DFT-HSE06 predicts that Ge₂Sb₂Te₅(010) in Cm (6.1 Å film) has a computed Eg^dir of 0.993 eV. Measurements on bulk Ge2Sb2Te5 (hexagonal, P-3m1) find an optical gap of 0.5 eV.

DFT (LDA) predicts that Al₂GeO₇Si in Cm has a computed Eg^dir of 3.599 eV.